formula; space group; case; method; work function [eV]
Cs3C8; R-3m; (0001) surface, another cut; r²SCAN+rVV10; 1.94
potassium copper selenide (K3Cu4Se4); P2/m; (101) facet; PBE; 3.81
actinium gallium germanide (AcGaGe); P-6m2; (11-22) facet; r2SCAN; 3.30
Co4Y3Ge2Si2(001) surface; I4/mmm; -; r2SCAN; 2.80
intermetallic Ca2Ni6In(001) surface; I4_1/amd; -; r2SCAN; 3.20
intermetallic BaPd2(011) surface; Imma; -; r²SCAN+rVV10; 2.18
lanthanum rhodium germanide (La3Rh4Ge4); I4/mmm; (001) facet; r2SCAN; 2.40
BaPd2Ge2; I4/mmm; (103) surface; r2SCAN; 3.21
intermetallic Li5Pt2(010) surface; Cmmm; -; PBE; 3.10
intermetallic Ba2PtAg(102) surface; P2_1/m; -; r2SCAN; 2.50
CsCl-type LiPd; Pm-3m; (310) surface; r2SCAN; 3.59
HfVGe; I4/mmm; (001) surface; r²SCAN+rVV10; 3.17